First-principles data

At the r²SCAN+U level, CoMnO3 (space group R-3) shows a valence-band hole effective mass within the ab plane of 2.5 m0 and a hole effective mass along the c axis of 6.7 m0.

According to r²SCAN+rVV10, SbAs3 (space group R-3m, rhombohedral) has an unscreened Drude plasma frequency ħω_p of 2.31 eV, an energy of the lowest-lying plasmon of 18.05 eV, a total solar absorptance of an opaque surface of 45 %, a T_vis of a 10 nm film of 20 %, a hyperbolic window width of 0.00 eV and an absorptive part ε2 of the interband dielectric function averaged from 800 to 2500 nm of 34.

At the r2SCAN level, Y3RuPd2 (space group P4/mmm) shows an Y 4d electron count per atom (filled states) of 2.0, a mean energy of the filled yttrium 4d states measured from the Fermi level of -2.30 eV, a Ru 4d electron count per atom (filled states) of 7.5, a mean energy of the filled ruthenium 4d states measured from the Fermi level of -1.75 eV, a Pd 4d electron count per atom (filled states) of 9.3 and a mean energy of the filled palladium 4d states measured from the Fermi level of -3.41 eV.

According to r2SCAN, RbClO2 (space group Cmcm, orthorhombic) has a ΔE(VB1–VB2) of 0.17 eV.

According to r²SCAN+rVV10, La4Te3S (space group Cmmm) has a ρλ along the worst axis of 58.4 ×10⁻¹⁶ Ω m².

According to r²SCAN+rVV10, K2CeCu2Se4 (potassium cerium copper selenide) (space group C2/m, monoclinic) has an average volume of potassium atoms by Bader partitioning of 21.2 Å^3, an average volume of cerium atoms by Bader partitioning of 19.1 Å^3, an average volume of copper atoms by Bader partitioning of 14.3 Å^3 and an average volume of selenium atoms by Bader partitioning of 33.0 Å^3.

According to GW (G₀W₀@r²SCAN), yttrium trifluoride (YF3) (space group P-3c1, trigonal) has a computed minimum direct band gap of 12.07 eV, a QP weight at the VBM of 0.80, a spectral weight of the quasiparticle peak at the CBM of 0.86, a bandgap calculated with spin–orbit coupling (SOC) of 12.06 eV and a computed smallest same-k valence-to-conduction gap with SOC of 12.06 eV.

According to r²SCAN+U, MnAmSe2O6Cl (space group P-1, triclinic) has a Bader partial charge averaged over Mn sites of 1.56 e, a Bader partial charge averaged over Am sites of 2.21 e, a Bader partial charge averaged over Se sites of 2.08 e, a Bader partial charge averaged over Cl sites of -0.76 e and a Bader partial charge averaged over O sites of -1.19 e.

According to r2SCAN, Y3Rh9Si2Bi3 (space group P-62m) has an absolute value of eQV_zz/h at the bismuth nucleus of 57.6 MHz and a highest nuclear quadrupole resonance frequency of bismuth of 9.19 MHz.

At the r2SCAN level, SmNiGe2 (samarium nickel germanide) (space group Cmcm, orthorhombic) shows a modulus of rigidity (G) of 52.4 GPa, a modulus of elasticity in tension of 135 GPa, a Poisson ratio (ν) of 0.29, a density of 8.13 g/cm3, a bulk modulus of 108 GPa and a universal anisotropic index of 0.27.

At the r²SCAN+U+rVV10 level, CrAgCs2Cl6 double perovskite (space group Fm-3m, cubic) shows an electron effective mass m* of 0.89 m0.

According to r2SCAN, the Sr-Pt-Ga compound Sr3Pt3Ga8 (space group Immm, orthorhombic) has an unscreened Drude plasma frequency ħω_p of 3.54 eV, a lowest principal unscreened plasma frequency of 3.33 eV, an energy of the lowest-lying plasmon of 13.33 eV, a plasmonic quality factor −ε1/ε2 at 633 nm of 0.05, a total solar absorptance of an opaque surface of 42 % and a T_vis of a 10 nm film of 22 %.